Relaxed structures from a DFT study of Cu on Sn's site in Zn2SnO4 (P4122)

They can include metastable forms and reference structures, such as a clean host or a free molecule. Learned potentials proposed many of the starting structures, and made any amorphous part.

A periodic cell (CuO64Sn15Zn32, net moment 3 μB), relaxed in HSE06:
112
Lattice="6.133 6.133 -8.6148 6.133 -6.133 -8.6148 -6.133 6.133 -8.6148" pbc="T T T"
Zn 4.753 6.131 -23.711
O 4.546 3.196 -21.629
O 4.568 6.061 -21.603
Zn 6.136 4.748 -21.531
O 7.726 3.199 -21.446
Zn 4.578 7.677 -20.458
O 2.949 4.553 -19.483
O 6.214 1.567 -19.35
Sn 7.579 3.063 -19.386
O 6.214 4.559 -19.436
O 9.071 1.585 -19.288
O 2.928 7.725 -19.291
O 2.92 1.546 -19.232
Zn 4.584 4.556 -18.3
O 7.689 0.073 -17.286
Zn 6.055 1.381 -17.268
O 1.581 2.88 -17.306
O 7.716 2.93 -17.332
O 1.577 6.198 -17.282
O 1.586 9.064 -17.321
O 1.734 0.059 -17.224
O 4.481 0.105 -17.195
O 10.732 0.111 -17.194
Sn 9.18 1.438 -17.229
Cu 3.096 1.517 -17.224
O 4.52 2.909 -17.169
O 4.567 6.203 -17.188
Zn 0.006 7.512 -17.229
Sn 3.073 7.567 -17.234
Zn 1.559 4.548 -16.165
Zn 7.674 4.575 -16.162
Zn 1.571 10.629 -16.088
O -0.062 1.565 -15.17
O 3.194 1.57 -15.226
O 9.333 1.583 -15.174
O 3.204 7.714 -15.173
Zn 4.674 0.01 -15.136
O 6.046 1.562 -15.148
Sn 4.656 3.04 -15.121
Sn -1.452 3.064 -15.071
Zn -1.386 6.13 -15.077
Zn 4.748 6.118 -15.083
O -0.071 7.705 -15.127
Sn -1.446 9.192 -15.074
O 9.339 -1.586 -14.992
O 3.194 4.55 -14.988
O 6.04 4.538 -15.047
O -0.079 4.551 -15.031
O -0.072 10.69 -15.034
Zn 1.587 1.549 -14.043
Zn 7.655 1.547 -14.017
Zn 1.559 7.678 -13.995
O 4.56 -2.94 -13.012
O 4.563 -0.079 -12.977
O -1.591 3.193 -13.017
O 4.545 3.193 -13.037
O 4.566 6.05 -12.971
O -1.58 6.056 -12.967
Sn 3.076 -1.445 -12.913
Zn 6.136 -1.388 -12.93
Sn 9.204 -1.44 -12.931
O 1.579 -0.075 -12.889
O 7.708 -0.076 -12.877
Zn 0 4.749 -12.924
Sn 3.069 4.681 -12.929
Zn 6.128 4.723 -12.943
O 1.576 6.052 -12.875
O 7.736 -2.941 -12.819
O 1.582 3.196 -12.838
O 7.713 3.201 -12.831
Zn 4.576 1.552 -11.863
Zn -1.585 7.676 -11.802
O 2.937 -1.586 -10.861
O 2.936 4.543 -10.866
O -3.22 4.564 -10.857
O 6.232 -1.592 -10.811
Zn 1.391 0.001 -10.776
Zn 7.517 -0.003 -10.773
Sn 1.441 3.066 -10.777
Sn 7.571 3.069 -10.77
O 0.067 4.559 -10.818
O 6.236 4.594 -10.802
Zn 1.389 6.128 -10.774
O 6.226 -4.566 -10.702
Sn 7.629 -3.077 -10.744
O 0.076 1.569 -10.725
O 2.931 1.585 -10.681
O 6.204 1.577 -10.721
Zn 4.592 -1.539 -9.705
Zn -1.568 4.616 -9.681
Zn 4.591 4.596 -9.694
Zn 6.1 -4.584 -8.651
O 1.578 0.075 -8.668
O 1.585 2.93 -8.715
O 4.565 0.079 -8.569
Zn 0.003 1.384 -8.622
Sn 3.07 1.446 -8.623
O 4.535 -3.188 -8.523
O -1.592 2.937 -8.523
O 4.549 2.94 -8.522
Zn 1.54 4.58 -7.542
O 3.205 1.581 -6.562
O -0.071 1.564 -6.516
Sn -1.435 3.057 -6.461
O 3.197 -1.592 -6.371
O -2.93 4.523 -6.354
O -0.089 4.567 -6.423
Zn 1.558 1.561 -5.394
Sn 3.064 -1.447 -4.316
O 1.569 -0.08 -4.285
Zn -1.542 1.544 -3.228
Zn 1.435 0.044 -2.215

A periodic cell (CuO64Sn15Zn32, charge +1), relaxed in DD-RSH-CAM with forces of up to 0.13 eV/Å left:
112
Lattice="6.133 6.133 -8.6148 6.133 -6.133 -8.6148 -6.133 6.133 -8.6148" pbc="T T T"
Zn 4.742 6.12 -23.697
O 4.522 3.182 -21.622
O 4.551 6.031 -21.589
Zn 6.127 4.733 -21.519
O 7.729 3.185 -21.428
Zn 4.586 7.658 -20.46
O 2.941 4.534 -19.48
Sn 7.579 3.05 -19.382
O 6.226 4.542 -19.428
O 6.207 1.563 -19.301
O 9.062 1.582 -19.274
O 2.932 7.742 -19.27
O 2.898 1.532 -19.179
Zn 4.585 4.57 -18.302
O 7.69 0.102 -17.27
O 1.629 2.884 -17.291
O 7.722 2.925 -17.327
O 1.576 6.216 -17.276
O 1.602 9.067 -17.321
O 10.708 0.102 -17.181
Sn 9.199 1.439 -17.226
Zn 6.158 1.489 -17.2
Cu 3.066 1.586 -17.226
O 4.503 2.884 -17.161
O 4.556 6.216 -17.176
Zn -0.003 7.522 -17.219
Sn 3.066 7.567 -17.226
O 1.679 0.121 -17.051
Zn 1.547 4.57 -16.15
Zn 1.56 10.572 -16.031
O 3.234 1.532 -15.273
O 9.337 1.582 -15.177
O 3.201 7.742 -15.182
O -0.074 1.564 -15.15
O 6.024 1.57 -15.139
Sn -1.446 3.05 -15.07
Sn 4.639 3.062 -15.117
O 6.022 4.531 -15.058
Zn -1.397 6.125 -15.076
Zn 4.745 6.136 -15.074
O -0.09 7.707 -15.118
Sn -1.462 9.183 -15.057
O 9.327 -1.605 -14.965
O 5.999 -1.527 -15.048
O -0.094 4.542 -15.024
O 3.191 4.534 -14.972
O -0.094 10.666 -15.003
O 3.228 -1.57 -14.949
Zn 4.713 0.067 -14.899
Zn 1.577 1.53 -14.031
Zn 7.679 1.533 -13.994
Zn 1.547 7.658 -13.992
O 4.54 3.182 -13.051
O 4.556 -2.935 -13.018
O -1.596 3.185 -13.024
Zn 6.127 4.696 -12.954
O -1.593 6.03 -12.957
O 4.565 6.028 -12.973
Sn 3.069 -1.477 -12.887
Sn 9.195 -1.459 -12.916
Zn 6.139 -1.436 -12.883
O 1.593 -0.103 -12.879
O 4.555 -0.104 -12.901
O 7.701 -0.105 -12.864
Zn 0.006 4.733 -12.933
Sn 3.071 4.674 -12.921
O 1.582 6.031 -12.862
O 7.725 -2.95 -12.786
O 1.611 3.183 -12.829
O 7.709 3.198 -12.819
Zn 4.583 1.564 -11.816
Zn -1.577 7.663 -11.805
Zn 4.586 7.666 -11.843
O 2.926 -1.61 -10.853
O 2.938 4.528 -10.873
O -3.228 4.563 -10.888
O 6.244 -1.602 -10.779
Zn 1.396 -0.008 -10.761
Zn 7.521 0.003 -10.763
Sn 1.462 3.049 -10.779
Sn 7.58 3.076 -10.761
O 0.094 4.533 -10.833
O 6.266 4.606 -10.789
Zn 1.39 6.12 -10.755
O 6.242 -4.563 -10.698
Sn 7.626 -3.072 -10.719
O 0.09 1.574 -10.718
O 2.932 1.583 -10.658
O 6.223 1.596 -10.705
Zn -1.561 4.439 -9.805
Zn 4.584 -1.541 -9.681
Zn 4.597 4.59 -9.683
O -1.68 6.254 -8.785
O 1.581 0.093 -8.661
O 1.59 2.933 -8.722
Zn 6.108 -4.644 -8.636
O 4.552 0.093 -8.561
Zn 0.003 1.389 -8.618
Sn 3.066 1.454 -8.611
O 4.544 -3.208 -8.509
O -1.602 2.934 -8.515
O 4.543 2.934 -8.5
Zn 1.549 -1.541 -7.541
Zn 1.535 4.591 -7.539
O 3.2 1.583 -6.563
O -0.091 1.596 -6.517
Sn -1.447 3.076 -6.46
O 3.207 -1.61 -6.369
Zn 1.549 1.564 -5.406
Sn 3.064 -1.476 -4.335
O 1.577 -0.104 -4.321
Zn 1.419 0.067 -2.323

A periodic cell (CuO64Sn15Zn32, net moment 1 μB), relaxed in DD-RSH-CAM with forces of up to 0.11 eV/Å left:
112
Lattice="6.133 6.133 -8.6148 6.133 -6.133 -8.6148 -6.133 6.133 -8.6148" pbc="T T T"
Zn 4.745 6.135 -23.711
O 4.538 3.196 -21.642
O 4.557 6.043 -21.604
Zn 6.136 4.738 -21.533
O 7.734 3.199 -21.435
Zn 4.585 7.671 -20.459
O 2.948 4.544 -19.49
Sn 7.587 3.064 -19.386
O 6.233 4.555 -19.439
O 6.231 1.578 -19.347
O 9.072 1.594 -19.279
O 2.927 7.731 -19.283
O 2.929 1.561 -19.204
Zn 4.593 4.564 -18.303
O 7.7 0.092 -17.284
Zn 6.057 1.392 -17.263
O 1.607 2.867 -17.315
O 7.721 2.933 -17.34
O 1.584 6.209 -17.281
O 1.593 9.043 -17.333
O 1.768 0.009 -17.223
O 4.447 0.143 -17.205
O 10.725 0.133 -17.198
Sn 9.176 1.45 -17.23
Cu 3.119 1.55 -17.231
O 4.505 2.915 -17.157
O 4.564 6.219 -17.19
Zn 0.005 7.518 -17.232
Sn 3.075 7.566 -17.235
Zn 1.557 4.548 -16.163
Zn 7.667 4.584 -16.161
Zn 1.564 10.581 -16.063
O 3.194 1.596 -15.261
O -0.081 1.58 -15.176
O 9.334 1.59 -15.185
O 3.203 7.722 -15.184
Zn 4.658 0.014 -15.145
O 6.03 1.571 -15.149
Sn 4.655 3.044 -15.117
Sn -1.463 3.067 -15.068
Zn -1.396 6.131 -15.077
Zn 4.736 6.119 -15.084
O -0.088 7.712 -15.126
Sn -1.457 9.19 -15.076
O 9.337 -1.592 -14.979
O -0.097 4.546 -15.033
O 3.199 4.545 -14.977
O 6.025 4.536 -15.043
O -0.092 10.679 -15.031
Zn 1.586 1.546 -14.056
Zn 7.649 1.538 -14.017
Zn 1.551 7.667 -13.993
O 4.551 -2.94 -13.022
O 4.554 -0.094 -12.981
O -1.597 3.194 -13.027
O 4.534 3.195 -13.047
O -1.586 6.039 -12.966
O 4.559 6.033 -12.969
Sn 3.075 -1.453 -12.914
Sn 9.204 -1.451 -12.926
Zn 6.133 -1.398 -12.931
O 1.587 -0.09 -12.896
O 7.712 -0.097 -12.878
Zn 0.001 4.737 -12.922
Sn 3.067 4.675 -12.927
Zn 6.131 4.718 -12.937
O 1.581 6.036 -12.872
O 7.745 -2.944 -12.806
O 1.592 3.197 -12.827
O 7.723 3.198 -12.821
Zn 4.583 1.548 -11.864
Zn -1.578 7.671 -11.8
O 2.935 -1.591 -10.874
O 2.933 4.537 -10.875
O -3.217 4.552 -10.872
O 6.251 -1.604 -10.806
Zn 1.401 0.005 -10.779
Zn 7.53 -0.007 -10.771
Sn 1.448 3.066 -10.775
Sn 7.579 3.07 -10.771
O 0.085 4.553 -10.814
O 6.246 4.579 -10.805
Zn 1.396 6.129 -10.771
O 6.247 -4.563 -10.694
Sn 7.641 -3.081 -10.744
O 0.091 1.576 -10.725
O 2.932 1.594 -10.673
O 6.224 1.58 -10.727
Zn 4.594 -1.526 -9.709
Zn -1.564 4.631 -9.68
Zn 4.596 4.602 -9.695
Zn 6.074 -4.533 -8.654
O 1.585 0.093 -8.669
O 1.59 2.932 -8.724
O 4.556 0.099 -8.571
Zn 0.002 1.396 -8.622
Sn 3.067 1.458 -8.626
O 4.516 -3.172 -8.511
O -1.604 2.936 -8.514
O 4.541 2.94 -8.512
Zn 1.532 4.587 -7.542
O 3.203 1.589 -6.574
O -0.088 1.571 -6.514
Sn -1.44 3.056 -6.462
O 3.196 -1.597 -6.358
O -0.109 4.562 -6.426
O -2.929 4.511 -6.341
Zn 1.552 1.553 -5.393
Sn 3.064 -1.457 -4.312
O 1.58 -0.094 -4.281
Zn -1.534 1.538 -3.227
Zn 1.449 0.037 -2.209
